| formula | case | method | remark | total co-adsorption energy of the two molecules in the initial state, negative for binding [eV] | energy change of reaction, separated reactants to products after desorption [eV] | final-state energy before desorption, relative to the separated reactants [eV] | E$_{des}$ of both gaseous products [eV] |
|---|---|---|---|---|---|---|---|
| α-quartz SiO$_{2}$(0001) with 9.7 Q2 silanols (OH groups) per nm² | etch step (*O)2Si(OH)2 + HF(g) + H2O(g) → (*O)2SiF(OH) + H2O(g) + H2O(g) (HF replacing OH, with H2O as the proton's relay), 1.44 nm² cell | RPBE//r²SCAN+rVV10 | not checked against measurements | -0.57 | -0.20 | -0.60 | 0.40 |